Calculated properties

Σ3(111) iridium grain boundary with oxygen segregated to interstitial site 2 by r2SCAN meta-GGA => segregation energy per defect -1.66 eV, boundary energy -3.96 J/m², excess volume 1.25 Å, specific resistance 0.7049 fΩ m²
(10-12) GB in Ru modeled in a 2-fold cell with one atom missing at the spacious site and another at the tight site by PET-MAD (a learned potential) => segregation energy per defect -0.359 eV, boundary energy 2.51 J/m², excess volume 0.576 Å
a (10-12) grain boundary in Ru, second form, with S in hole 1 and O in hole 3 by PET-MAD (a learned potential) => segregation energy per defect -1.66 eV, boundary energy 0.135 J/m², excess volume 0.411 Å
Σ11(113) GB in Cu with two C interstitials (sites 1 and 2) in a 3× supercell by PET-MAD (a learned potential) => segregation energy per defect -0.15 eV, boundary energy 0.192 J/m², excess volume 0.402 Å
a Σ11(113) grain boundary in Cu with B in hole 1 and H in hole 2 by r2SCAN meta-GGA => segregation energy per defect -0.461 eV, boundary energy -1.04 J/m², excess volume 0.701 Å, specific resistance 0.9039 fΩ m²
Σ13(510) grain boundary in Cu with S in hole 1 and its tight atom taken out by PET-MAD (a learned potential) => segregation energy per defect -0.789 eV, excess volume 0.799 Å
Σ17(223) Cu grain boundary co-doped with C (interstitial, site 2) and S (substitutional, tight site) by PET-MAD (a learned potential) => segregation energy per defect -0.149 eV, boundary energy 0.532 J/m², excess volume 0.863 Å
a (10-13) grain boundary in Ru with S for its tight atom by r2SCAN meta-GGA => segregation energy per defect -0.949 eV, excess volume 0.640 Å, specific resistance 0.5461 fΩ m²
a (20-23) grain boundary in Ru with C in hole 2 and S in hole 3 and S for its tight atom by r2SCAN meta-GGA => segregation energy per defect -1.18 eV, boundary energy -0.113 J/m², excess volume 1.21 Å, specific resistance 1.247 fΩ m²
a Σ3(111) grain boundary in Mo with O in hole 1 and S in hole 3 and its roomy atom taken out and S for its tight atom by r2SCAN meta-GGA => segregation energy per defect -1.96 eV, boundary energy -2.42 J/m², excess volume 2.78 Å
a Σ11(113) grain boundary in Rh with P in hole 1 by PET-MAD (a learned potential) => segregation energy per defect -1.09 eV, boundary energy -1.03 J/m², excess volume 1.01 Å
Σ17(410) grain boundary in Cu with a vacancy at the loose site by r2SCAN meta-GGA => segregation energy per defect 0.0693 eV, boundary energy 1.74 J/m², excess volume 0.810 Å, specific resistance 0.2661 fΩ m²